DFT results

α-quartz SiO2 in P3221, O interstitial (O_i), charge +1, spin 1/2, about C1 symmetry, nucleus: O with 2 Si at 1.58 to 1.64 Å, 3.34 Å from the atom with the most spin by r2SCAN on HSE06 geometries (remark: in a test radical the isotropic part was over 25% off the all-electron value) → ¹⁷O isotropic hyperfine coupling constant -2.28 MHz, anisotropic part b of the ¹⁷O hyperfine interaction (A∥ = a_iso + 2b) -4.28 MHz